First-principles data

Task: estimate the HSE06 result for a Si dangling bond (backed by two Si and one Ge, a model of the Pb1 centre) near the interface of SiO₂ on Si₀.₇₅Ge₀.₂₅(001) coherently strained to Si (1.0 Å into the Si0.75Ge0.25 from interface 1, total charge 0, reaction: Si• + H2S → Si-SH + H) (remark: one path at one site in one model; the bonds that change differ from those named; an end point may not be fully relaxed; not checked against measurements).
Answer: ΔEIS vs. DB⁰ + H₂S(g) 0.35 eV, energy of the transition state with respect to the neutral dangling bond plus free H₂S 1.98 eV and final-state energy relative to the isolated neutral dangling bond and gas-phase H₂S 1.83 eV

Q: What does RPBE give for an O3≡Si• dangling bond near the SiO₂/Si₀.₅Ge₀.₅(001) interface, with the Si₀.₅Ge₀.₅ pseudomorphically strained to Si (3.6 Å into the amorphous SiO2 from interface 2, total charge 0, reaction: Si• + H2S → Si-SH + H) (remark: one path at one site in one model; an end point may not be fully relaxed; not checked against measurements)?
A: The ΔEIS vs. DB⁰ + H₂S(g) is 0.37 eV and the final-state energy relative to the isolated neutral dangling bond and gas-phase H₂S is 0.68 eV.